First-principles data

[r2SCAN+rVV10] antipolar orthorhombic (Pbca) ZrO2 with Sr on 6.25% of the cation sites and compensating vacancies on 3.12% of the O sites, clamped to the polar phase's (111) plane at +2% biaxial strain, in its own lowest orientation, one quasi-random Zr30Sr2O62 cell: mean qB(Sr) = 1.61 e, mean qB(Zr) = 2.68 e, mean qB(O) = -1.35 e
[LC-ωPBE-D3(BJ)/SMD//B3LYP-D4 with no outer waters] aqueous conversion of [Cu(NH3)4(H2O)]³⁺ (square pyramidal, singlet) to [Cu(NH3)4(H2O)2]³⁺ (octahedral, triplet), water gained or lost referenced to the liquid (remark: not checked against measurements): standard ΔG at 25 °C = 34.2 kJ/mol
[rev-vdW-DF2] amorphous SiO2 surface carrying 4.1 × 10¹⁴ OH/cm², band of the O-H stretch of weakly hydrogen-bonded OH bonded to Si (one mode per cell) at the reacting site before the step O-H* + (O)2Hf(C5H5)(NMe2)* → (O)3Hf(C5H5)* + HNMe2 (earlier: HfCp(NMe2)3 binds at O-H and loses NMe2 as HNMe2, then the grafted group loses NMe2 as HNMe2 to another O-H), cell area 1.5 nm² (remark: such values missed their lab check in r2SCAN+rVV10; one small patch, and a learned potential made the glass): ω_harm = 3626 cm-1
[r2SCAN-D4//ωB97X-D3(BJ)] gas-phase dissociative ionization e⁻ + Y(allyl)3 → Y(allyl)2⁺ + allyl + 2 e⁻ (remark: not checked against measurements): 0 K thermochemical threshold energy = 8.05 eV
[RPBE//rev-vdW-DF2] SiCl2SiCl3 adsorbed on the N-precovered (4.8 nm⁻²), Si-terminated (112) surface of tetragonal WSi2, surface cell area 1.24 nm² (remark: the same calculation in rev-vdW-DF2 missed its lab check on clean surfaces; the surface itself rearranges; the layer rearranges into a lower form than its reference; an adsorbed state may be short-lived): ΔΔE_ads vs. clean surface (positive = weaker binding) = 0.39 eV
[rev-vdW-DF2] the reaction ZrCp2Cl* → ZrCpCl* + (Cp)* on Al-terminated D023-ZrAl3(110) (remark: this method missed its lab check; the barrier may be far too high, as the path may not begin at the reactant's lowest pose): forward barrier Ea,fwd, referenced to the adsorbed reactant = 0.75 eV
[HSE06 on r2SCAN+rVV10 geometries] AlN (wurtzite), Zn content 4.17% and Ge content 4.17% of cation sites, σ = 0, Al44Zn2Ge2N48 SQS (one configuration), lowest path found for P reversal of 48 f.u., no constraint on the path: calculated Eg (at the transition state) = 4.7 eV
[ωB97M-V//r2SCAN+rVV10] hydroxylated hexagonal La2O3(0001), with 10.0 OH per nm², reaction O-H* + Zr(NMe2)4 → O-Zr(NMe2)3* + HNMe2 (first ligand exchange), 1.20 nm² cell (remark: not checked against measurements): E_ads before reaction (negative = bound) = -2.07 eV, reaction energy ΔE, separated reactants → separated products = -2.38 eV, reaction energy at the most stable site found, from separated reactants to separated products = -2.52 eV, reaction energy excluding product desorption (separated reactants to adsorbed products) = -2.17 eV